Calculated properties

Crystal & Symmetry & Functional & Mean distance from Ga to its 5 nearest neighbours [Å] \\
\hline
Al3GaGe4O14 & P1 & r2SCAN meta-GGA & 1.917 \\